HSE06 gives Na2ThAs2 (space group P-3m1) (+2.4% biaxial strain in the (11-20) plane) a lowest optical phonon frequency at Γ (imaginary shown as negative) of 89.19 cm⁻¹.
HSE06 gives FeRu3Ga12 (space group Amm2) (+1.2% biaxial strain in the (001) plane) a lowest optical phonon frequency at Γ (imaginary shown as negative) of 68.66 cm⁻¹.
r²SCAN gives Cs3Ag2I (space group P4/mmm) a lowest optical phonon frequency at Γ (imaginary shown as negative) of 25.88 cm⁻¹.
PBEsol predicts that Sn4PbGeSi2 (space group Cm) (ε_biax = +3% in the (001) plane, all other strains zero) has a lowest optical phonon frequency at Γ (imaginary shown as negative) of 26.06 cm⁻¹.